crystal, case, method, result
[Ti(C6H6O7)(OH)(H2O)2]+ in water, "distorted octahedral, singlet, ligand bound by 1 alcohol O and 2 carboxyl O, protonated at carboxyl O ×2; ligand, in any protonation state: citrate", ωB97M-V/SMD//B3LYP-D4 with no outer waters, intrinsic atomic orbital charge on Ti 1.52 e; intrinsic atomic orbital charge on the citrate ligand -0.71 e; intrinsic atomic orbital charge on the hydroxide ligand -0.26 e; mean intrinsic atomic orbital charge per water ligand 0.22 e; intrinsic atomic orbital charge on the most positive H 0.456 e
[Ti(C4H4O6)(H2O)4]+ in water, "octahedral, doublet, ligand bound by 1 alcohol O and 1 carboxyl O, protonated at alcohol O and carboxyl O; ligand, in any protonation state: L-tartrate", ωB97M-V/SMD//B3LYP-D4 with no outer waters, intrinsic atomic orbital charge on Ti 1.40 e; intrinsic atomic orbital charge on the L-tartrate ligand -1.11 e; mean intrinsic atomic orbital charge per water ligand 0.18 e; intrinsic atomic orbital charge on the most positive H 0.445 e; spin population on Ti 0.99